Task: estimate the r2SCAN+rVV10//rev-vdW-DF2 result for decomposition of SiH₂I₂* to SiHI₂* + H* on Ru/Si-terminated RuSi(110) in the CsCl structure type, preloaded with 7.2 Cl/nm² (0.97 nm² surface supercell) (remark: not checked against measurements; the layer rearranges into a higher form than its reference, and a lower one may exist; an adsorbed state may be short-lived).
Answer: reaction energy relative to isolated adsorbed species, without coadsorbate interactions -0.01 eV

Task: estimate the rev-vdW-DF2 result for the reaction Hf(NH2)Cp2Cl2* → Hf(NH2)Cp2Cl* + Cl* on Hf/N-terminated HfN(100) (remark: this method puts whole depositions too far uphill; an adsorbate's ring lies on the surface, and has nearly left its metal).
Answer: reaction energy relative to isolated adsorbed species, without coadsorbate interactions -0.80 eV

Task: estimate the r2SCAN+rVV10//rev-vdW-DF2 result for the CH₂OH* fragmentation step giving CH₂* + OH* on an Ir(100) slab (remark: not checked against measurements).
Answer: reaction energy relative to isolated adsorbed species, without coadsorbate interactions -0.72 eV

Q: What does r2SCAN+rVV10 give for the etch step F(g) → F (on the site's own Ge), with the surface's Ge-Ge (the named bond) parted (the first reaction of F• near the Ge-Ge chain bond of (*Ge)(*GeF)GeF2; once the site has reacted with 1 F2) on Ge(110):F with one F per top Ge (surface unit cell of 1.36 nm²) (remark: not checked against measurements)?
A: The product energy with respect to the separated reactants is -3.31 eV.

Q: What does RPBE//rev-vdW-DF2 give for ring ligand loss from adsorbed Ni(cyclo[C(CHCH₃)CHCHCHCH]) to give Ni* and cyclo[C(CHCH₃)CHCHCHCH]* on the Al termination of NiAl(100) (remark: this method puts whole depositions too far uphill)?
A: The reaction energy relative to isolated adsorbed species, without coadsorbate interactions is -0.19 eV.

Task: estimate the rev-vdW-DF2//r2SCAN+rVV10 result for the etch step *ZnCl + HCl(g) → *ZnCl-Cl + H (on 1 O), where Cl is shared with Zn (HCl splitting its H-Cl bond; once the site has reacted with 1 HCl) on bare (10-10) surface of wurtzite ZnO (1.34 nm² supercell) (remark: not checked against measurements).
Answer: energy of reaction (infinitely separated reactants to product) -1.81 eV

Q: What does r2SCAN+rVV10 give for the etch step (*N)2(*NH)Si(NH2) + HF(g) → (*N)(*NH)SiF(NH2) + *NH (HF breaking the Si-N back bond (to *N), with a neighbouring group of the surface as the proton's relay) on β-Si₃N₄(0001) terminated with 6.0 NH₂/nm² and 6.0 NH/nm² (surface unit cell of 1.50 nm²) (remark: not checked against measurements)?
A: The product energy with respect to the separated reactants is -0.28 eV and the reaction energy ΔE = E(product) − E(separated reactants), most favorable site found is -0.41 eV.

Q: What does r2SCAN+rVV10//rev-vdW-DF2 give for the reaction Al(N(CH3)2)2Cl* → Al(N(CH3)2)2* + Cl* on Al/Cu-terminated η2-CuAl(001) (axes b < c < a) (remark: this method puts whole depositions too far uphill)?
A: The reaction energy relative to isolated adsorbed species, without coadsorbate interactions is 0.13 eV.

Q: What does RPBE//rev-vdW-DF2 give for WOCl₄* dissociation into WOCl₃* and Cl* on the Si-terminated (112) surface of tetragonal WSi₂ with 12.1 preadsorbed O atoms per nm² (1.24 nm² surface supercell) (remark: this method puts whole depositions too far uphill; the surface itself rearranges; it may split as it lands; the layer rearranges into a higher form than its reference, and a lower one may exist; an adsorbed state may be short-lived; may include a further rebuilding of the surface)?
A: The reaction energy relative to isolated adsorbed species, without coadsorbate interactions is 1.43 eV.

Q: What does rev-vdW-DF2 give for the reaction CH3OH* → CH2OH* + H* on Mo(321) precovered with 6.3 I per nm² (1.11 nm² cell) (remark: not checked against measurements)?
A: The reaction energy relative to isolated adsorbed species, without coadsorbate interactions is -0.01 eV.

Task: estimate the rev-vdW-DF2 result for the cleavage of CH₃CH₂I* into CH₃CHI* and H* on the (0001) face of ruthenium predosed with 3.1 Me-amd per square nanometre (1.59 nm² cell, Me-amd: N,N'-dimethylacetamidinate) (remark: not checked against measurements).
Answer: reaction energy relative to isolated adsorbed species, without coadsorbate interactions 1.41 eV

Q: What does rev-vdW-DF2 give for the reaction Ta(N(CH3)2)5(NH)* + H* → Ta(N(CH3)2)4(NH)* + HN(CH3)2* on N-terminated ε-TaN(10-11) (remark: this method puts whole depositions too far uphill)?
A: The reaction energy relative to isolated adsorbed species, without coadsorbate interactions is -1.82 eV.

Task: estimate the rev-vdW-DF2 on r2SCAN+rVV10 geometries result for the reaction Si-O + CH3OH → Si-OCH3 + H-O of one molecule with one Si-O bond in a-La₂Si₂O₇ (for one 1.62 Å Si–O bond chosen for a low-energy transition state, attacked Si bonded to 4 O, leaving O bonded to 1 Si and 2 La at 85° and 125° to that bond) (remark: the same calculation in r2SCAN+rVV10 missed its lab check on reaction energies; a learned potential made the glass; other bonds change too; the search is unsure in glasses with a metal).
Answer: reaction energy ΔE referenced to the isolated molecule and the bare glass, negative if favorable -0.47 eV

Task: estimate the r2SCAN+rVV10 result for the reaction Sn-O + H2O → Sn-OH + H-O of one molecule with one Sn-O bond in a-SnO₂ (single 1.93 Å bond picked for low TS energy, attacked Sn 5-fold coordinated by O, leaving O 2-fold coordinated by Sn, bond angle at that O 128°) (remark: this method missed its lab check on reaction energies; a learned potential made the glass; other bonds change too; the search is unsure in glasses with a metal; the attacked bond doesn't fully break).
Answer: reaction energy ΔE referenced to the isolated molecule and the bare glass, negative if favorable -1.53 eV

Task: estimate the rev-vdW-DF2 result for the step NH₃* + Cl* → NH₂* + HCl* on Rh(211) with a preadsorbed Cl coverage of 5.6 nm⁻² (1.07 nm² surface supercell) (remark: not checked against measurements).
Answer: reaction energy relative to isolated adsorbed species, without coadsorbate interactions 1.16 eV

Task: estimate the PBE0-D3(BJ) on r2SCAN+rVV10 geometries result for the reaction Si-C + HCl → Si-Cl + H-C of one molecule with one Si-C bond in hydrogenated a-SiCN containing 21 atom % H (Si₄₆N₃₂C₂₆H₂₈ supercell) (one 1.92 Å bond chosen as representative, whose attacked Si has 1 H, 1 N and 2 C neighbours and whose leaving C has 4 Si neighbours at 97°, 111° and 119° to the bond) (remark: the same calculation in r2SCAN+rVV10 missed its lab check on reaction energies; the glass is a bond-switching model; this glass's gap and easiest reactions may be those of defects; the molecule splits at another bond first).
Answer: reaction energy ΔE referenced to the isolated molecule and the bare glass, negative if favorable 0.07 eV

Task: estimate the rev-vdW-DF2 on r2SCAN+rVV10 geometries result for the reaction Mg-O + NH3 → Mg-NH2 + H-O of one molecule with one Mg-O bond in a-MgSiO₃ (average of 3 typical bonds) (remark: the same calculation in r2SCAN+rVV10 missed its lab check on reaction energies; a learned potential made the glass; the search is unsure in glasses with a metal; at some sites the attacked bond doesn't fully break).
Answer: reaction energy ΔE referenced to the isolated molecule and the bare glass, negative if favorable 1.67 eV

Task: estimate the RPBE//r2SCAN+rVV10 result for the etch step SF6(g) → F and SF5, at the surface (SF6 breaking its S-F bond) on bare ZnS(110) of the F4̄3m zinc-blende polymorph (surface unit cell of 1.22 nm²) (remark: not checked against measurements; other bonds change too).
Answer: product energy with respect to the separated reactants 1.43 eV

Q: What does r2SCAN+rVV10 give for the reaction O-H* + SiH2(NEt2)2 → O-SiH2(NEt2)* + HNEt2 (first ligand exchange) on hydroxylated anatase TiO2(001), with 4.7 terminal OH per nm² (1.28 nm² cell) (remark: not checked against measurements)?
A: The reaction energy ΔE, separated reactants → separated products is -1.09 eV, the reaction energy ΔE, separated reactants → adsorbed products (before desorption) is -1.55 eV and the desorption energy of the volatile product is 0.46 eV.

Task: estimate the optB88-vdW//rev-vdW-DF2 result for SiH₂I₂(ad) → SiHI₂(ad) + H(ad) on Co/Si-terminated CoSi(100) precovered with PF₃ at 4.3 × 10¹⁴ cm⁻² (1.17 nm² surface supercell) (remark: not checked against measurements).
Answer: reaction energy relative to isolated adsorbed species, without coadsorbate interactions 0.03 eV

Q: What does rev-vdW-DF2//r2SCAN+rVV10 give for the reaction SiCl3* → SiCl2* + Cl* (further dissociation; following Si2Cl6 → SiCl3* + SiCl3*; the grafted Si is bonded to one O of the surface; SiCl3 = trichlorosilyl) on clean (-111) facet of monoclinic HfO₂ (surface cell area 1.31 nm²) (remark: not checked against measurements)?
A: The ΔE_rxn is 0.11 eV and the best-site reaction energy to the product, among the sites sampled is -0.19 eV.

Task: estimate the optB88-vdW//rev-vdW-DF2 result for the elementary step Si₃H₈* → SiH₃SiH₂* + SiH₃* on the Si-terminated tetragonal MoSi₂(112) slab bearing 8.1 Cl per nm² (1.24 nm² surface supercell) (remark: not checked against measurements; the surface itself rearranges; the layer rearranges into a higher form than its reference, and a lower one may exist; the layer has a lower arrangement that the search missed; may include a further rebuilding of the surface).
Answer: reaction energy relative to isolated adsorbed species, without coadsorbate interactions 1.02 eV

Q: What does rev-vdW-DF2 give for the reaction SiH₂I₂* → SiHI₂* + H* on Si-terminated NbSi₂(10-12) precovered with 7.8 CH₃O per nm² (1.53 nm² surface supercell) (remark: not checked against measurements; the surface itself rearranges; it may split as it lands; includes a transfer of charge that depends on the cell, and is probably overstated)?
A: The reaction energy relative to isolated adsorbed species, without coadsorbate interactions is 0.41 eV.

Task: estimate the PBE0-D3(BJ) on r2SCAN+rVV10 geometries result for the reaction Ge-Se + HBr → Ge-Br + H-Se of one molecule with one Ge-Se bond in a-GeSe₂ (lowest of all such bonds tested) (remark: the same calculation in r2SCAN+rVV10 missed its lab check on reaction energies; a learned potential made the glass).
Answer: reaction energy ΔE referenced to the isolated molecule and the bare glass, negative if favorable -0.29 eV